{"compound": "W-on-Ga substitutional defect near the amorphous Al2O3/amorphous InGaZnO4 heterointerface", "system": "5-coordinated site (all O) in amorphous InGaZnO4, 0.6 Å away from interface 2", "method": "HSE", "remark": "one site in one model; this method missed its lab check", "A_iso(183W) of the atom with the highest spin population, q = +2 [MHz]": 24.4}